With r2SCAN+rVV10, we obtain for the Si₂Cl₆ adsorption complex on clean Pd(111) (undissociated, 0.95 molecules/nm²) (remark: this method missed its lab check; at best metastable, as a reacted form is lower in r2SCAN+rVV10) an adsorption energy (negative if bound) of -1.18 eV.
Calculations on MoOCl4 adsorbed on bare Ge(100), with buckled dimers (p(2×2)) (coverage 0.78 per nm², intact) with r2SCAN+rVV10 (remark: this method missed its lab check; at best metastable, as a reacted form is lower in r2SCAN+rVV10) yield an adsorption energy (negative if bound) of -2.62 eV.
With rev-vdW-DF2, we obtain for SiFI3 adsorbed on Co/Si-terminated CoSi2(110) (remark: this method missed its lab check) an adsorption energy (negative if bound) of -1.04 eV and a formation energy (against HF(g), SiH4(g), HI(g) and H2(g)) of -4.21 eV.
Calculations on Ni(CO)₄* on Ni/Si-terminated NiSi(111) precovered with 4.3 I*/nm² (slab area 1.16 × 10⁻¹⁴ cm² per cell) with r2SCAN+rVV10//rev-vdW-DF2 (remark: the same calculation in rev-vdW-DF2 missed its lab check on clean surfaces) yield an adsorption energy (negative if bound) of -0.45 eV.
Calculations on Si3H8 adsorbed on Si-terminated MnP-type RhSi(011) (axes b < a < c) precovered with 4.4 PF3 per nm² (slab area 1.58 × 10⁻¹⁴ cm² per cell) with optB88-vdW//rev-vdW-DF2 (remark: the same calculation in rev-vdW-DF2 missed its lab check on clean surfaces; it may split as it lands) yield an adsorption energy (negative if bound) of -0.57 eV.
With r2SCAN+rVV10//rev-vdW-DF2, we obtain for CH₃ adsorbed on Ir(211) precovered with 1.6 hfac per nm² (1.82 nm² cell, hfac: hexafluoroacetylacetonate) (remark: the same calculation in rev-vdW-DF2 missed its lab check on clean surfaces) an adsorption energy (negative if bound) of -2.77 eV.
Calculations on Hhfac adsorbed on Rh(100) (Hhfac: hexafluoroacetylacetone (enol)) with RPBE//rev-vdW-DF2 (remark: the same calculation in rev-vdW-DF2 missed its lab check) yield an adsorption energy (negative if bound) of -0.42 eV and a formation energy (against H2O(g), CH4(g), HF(g) and H2(g)) of 10.91 eV.
Calculations on adsorbed RuCl₂(CO)₃ on Ru(0001) with preadsorbed O at 7.9 atoms/nm² (slab area 1.02 × 10⁻¹⁴ cm² per cell) with r2SCAN+rVV10//rev-vdW-DF2 (remark: the same calculation in rev-vdW-DF2 missed its lab check on clean surfaces) yield an adsorption energy (negative if bound) of -3.39 eV.
With optB88-vdW//rev-vdW-DF2, we obtain for SiH₃CH₃_ad on the CoSi(100) facet terminated by both Co and Si and already bearing CH₂CHCH₂ at a surface density of 3.4 nm⁻² (slab area 1.17 × 10⁻¹⁴ cm² per cell) (remark: the same calculation in rev-vdW-DF2 missed its lab check on clean surfaces; the layer rearranges into a higher form than its reference, and a lower one may exist) an adsorption energy (negative if bound) of -0.66 eV.
Calculations on Ta(NMe2)5 adsorbed on fluorinated bixbyite In2O3(111), with 3.4 bridging F per nm² (undissociated, 0.56 molecules/nm²) with ωB97M-V//r2SCAN+rVV10 (remark: not checked against measurements; a bond of the surface opens) yield an adsorption energy (negative if bound) of -2.17 eV.
Calculations on EtOH adsorbed on fluorinated monoclinic ZrO2(001), with 7.5 bridging F per nm² (undissociated, 0.93 molecules/nm²) with RPBE-D3//r2SCAN+rVV10 (remark: not checked against measurements) yield an adsorption energy (negative if bound) of -1.18 eV.
Calculations on Si₂Cl₆ on an isolated monolayer of WS₂ (undissociated, 0.72 molecules/nm²) with rev-vdW-DF2//r2SCAN+rVV10 (remark: not checked against measurements) yield an adsorption energy (negative if bound) of -0.46 eV.
Calculations on CHCNH₂ adsorbed on Al/Cu-terminated θ-CuAl₂ (101) slab with optB88-vdW//rev-vdW-DF2 (remark: the same calculation in rev-vdW-DF2 missed its lab check) yield an adsorption energy (negative if bound) of -2.55 eV and a formation energy (against CH4(g), NH3(g) and H2(g)) of 2.49 eV.
Calculations on H2O2 adsorbed on Mo(110) precovered with 2.3 (EtCp) per nm² (1.75 nm² cell) with r2SCAN+rVV10//rev-vdW-DF2 (remark: the same calculation in rev-vdW-DF2 missed its lab check on clean surfaces; an adsorbed state may be short-lived) yield an adsorption energy (negative if bound) of -0.59 eV.
Calculations on H₂ adsorbed on the Al-terminated Al₃Ti(110) surface pre-covered by 11.4 Cl nm⁻² (slab area 1.4 × 10⁻¹⁴ cm² per cell) with r2SCAN+rVV10//rev-vdW-DF2 (remark: the same calculation in rev-vdW-DF2 missed its lab check on clean surfaces; the surface itself rearranges; an adsorbed state may be short-lived; the layer has a lower arrangement that the search missed; may include a further rebuilding of the surface) yield an adsorption energy (negative if bound) of -0.06 eV and a change in adsorption energy from the clean surface (positive if weaker) of -0.01 eV.
Calculations on RuO4 adsorbed on GaN(0001), with NH2 on three in four of the top Ga atoms and NH3 on the rest (coverage 0.95 per nm², intact) with HSE06-D3//r2SCAN+rVV10 (remark: not checked against measurements; the gap nearly closes, so it's sensitive to the cell and method; the slab has an unscreened polarization field) yield an adsorption energy (negative if bound) of -0.43 eV.